Calculations on Ba₁₆Cu₇HfO₄₈Te₇Th in P4/mmm, #123 with r²SCAN+U yield a heat of formation of -2.29 eV per atom.